Computed values

Task: estimate the ωB97M-V/SMD//B3LYP-D4 result for the first intermediate in the aqueous cleavage of the Si-Si bond of Si(OSiH3)(SiH3)2-SiH3 (a cluster model of silicon under its native oxide) by water (3 further explicit waters, in pure water, associative path; at this point: adduct).
Answer: WBI(Si–Si_leaving) 0.95, intrinsic atomic orbital (IAO) charge on the Si center 0.55 e and leaving Si atom charge (IAO) 0.35 e

Task: estimate the ωB97M-V/SMD//B3LYP-D4 result for the first transition state in the aqueous cleavage of the Si-Si bond of SiF3-SiH3 (a cluster model of silicon) by HF2⁻ (3 further explicit waters, etchant at 1 mol/L, associative path; at this point: Si-F forms).
Answer: WBI(Si–Si_leaving) 0.93, intrinsic atomic orbital (IAO) charge on the Si center 1.65 e, leaving Si atom charge (IAO) 0.35 e and Wiberg bond index (WBI) for the incipient Si–F bond 0.17

Q: What does ωB97M-V/SMD//B3LYP-D4 give for the third transition state in the aqueous cleavage of the Si-Si bond of SiF3-SiH3 (a cluster model of silicon) by HF2⁻ (3 further explicit waters, etchant at 1 mol/L, associative path; at this point: Si-Si breaks and H transfer)?
A: The WBI(Si–Si_leaving) is 0.22, the intrinsic atomic orbital (IAO) charge on the Si center is 2.00 e and the leaving Si atom charge (IAO) is -0.18 e.

Q: What does ωB97M-V/SMD//B3LYP-D4 give for the intermediate in the aqueous cleavage of the Si-Si bond of Si(OH)2F-SiH3 (a cluster model of silicon) by HF (3 further explicit waters, etchant at 1 mol/L, associative path; at this point: adduct)?
A: The WBI(Si–Si_leaving) is 0.89, the intrinsic atomic orbital (IAO) charge on the Si center is 1.59 e and the leaving Si atom charge (IAO) is 0.29 e.

Q: What does ωB97M-V/SMD//B3LYP-D4 give for the first transition state in the aqueous cleavage of the Si-Si bond of SiH(OSiH3)2-SiH3 (a cluster model of silicon's native oxide) by F⁻ (3 further explicit waters, etchant at 1 mol/L, associative path; at this point: Si-F forms)?
A: The WBI(Si–Si_leaving) is 0.94, the intrinsic atomic orbital (IAO) charge on the Si center is 1.21 e, the leaving Si atom charge (IAO) is 0.35 e and the Wiberg bond index (WBI) for the incipient Si–F bond is 0.14.

Task: estimate the ωB97M-V/SMD//B3LYP-D4 result for the first intermediate in the aqueous cleavage of the Si-Si bond of SiH2-SiH2 in the ring SiH2(SiH2)5 (a cluster model of amorphous silicon) by OH⁻ (3 further explicit waters, etchant at 1 mol/L, associative path; at this point: adduct).
Answer: WBI(Si–Si_leaving) 0.68, intrinsic atomic orbital (IAO) charge on the Si center 0.58 e, leaving Si atom charge (IAO) -0.01 e and Wiberg bond order (WBO) of the new silicon–oxygen bond 0.42

Task: estimate the ωB97M-V/SMD//B3LYP-D4 result for the first transition state in the aqueous cleavage of the Si-Si bond of SiH(SiH3)2-SiH3 (a cluster model of silicon) by HF with H3O⁺ (3 further explicit waters, etchant at 1 mol/L, its parts already together, associative path; at this point: Si-F forms and 4 H transfers).
Answer: WBI(Si–Si_leaving) 0.97, intrinsic atomic orbital (IAO) charge on the Si center 0.27 e, leaving Si atom charge (IAO) 0.40 e and Wiberg bond index (WBI) for the incipient Si–F bond 0.20

Task: estimate the ωB97M-V/SMD//B3LYP-D4 result for Si(SiH₃)(NH₂)(OH)-SiH₃ in an aqueous medium (before any attack on the bond shown by the dash).
Answer: WBI(Si–Si_leaving) 0.95, intrinsic atomic orbital (IAO) charge on the Si center 0.99 e, leaving Si atom charge (IAO) 0.35 e, E_HOMO -9.282 eV and LUMO level (possibly a diffuse orbital) 0.883 eV